At the r2SCAN+rVV10 level, MoAu2S4 (space group I-4) shows a net magnetic moment of 0.00 μB per atom.

At the r2SCAN+U+rVV10 level, MoCrF7 (space group C2221) shows a largest atomic moment of 2.38 μB, a magnetisation of 0.00 T and a lead of parallel spins over the best other order of -19 meV per magnetic atom.

At the DFT-r2SCAN level, CoPd5 (space group P4/mmm) shows a density of 11.39 g/cm³, an energy above competing phases of 10 meV/atom, a cohesive energy of 4.22 eV/atom and a states at Fermi level of 1.18 per eV per atom.

According to DFT-r2SCAN, Ta2MoN5 (space group C2) has a density of 8.74 g/cm³, an energy above competing phases of 78 meV/atom and a cohesive energy of 6.62 eV/atom.

According to G0W0@r2SCAN, PbHg2F6 (space group Cmce) has a least direct gap by G0W0 from r2SCAN of 3.75 eV and an excess of the least direct gap over the band gap by G0W0 from r2SCAN of 0.00 eV.

According to r2SCAN+rVV10, BiSeO2 (space group Pc) has a density of 7.33 g/cm³, an energy above competing phases of 20 meV/atom and a cohesive energy of 3.79 eV/atom.

At the DFT-r2SCAN level, Na4Cu2NiF10 (space group P-1) shows a density of 3.85 g/cm³, an energy above competing phases of 17 meV/atom and a cohesive energy of 3.95 eV/atom.

At the r2SCAN+rVV10 level, GaNi3As3 (space group R-3m) shows a net magnetic moment of 0.00 μB per atom.

According to DFT-r2SCAN, GaPO4 (space group Cmmm) has a bulk modulus of 249 GPa.

According to DFT-r2SCAN, Ag3ZnO2 (space group P63/mmc) has a formation energy of -0.48 eV per atom.

At the r2SCAN+rVV10 level, Sn5MgN4 (space group P-3m1) shows a density of 6.94 g/cm³, an energy above competing phases of 74 meV/atom, a cohesive energy of 3.99 eV/atom and a states at Fermi level of 0.15 per eV per atom.

At the DFT-r2SCAN level, Mn3CaSi2 (space group P6/mmm) shows a formation energy of -0.34 eV per atom.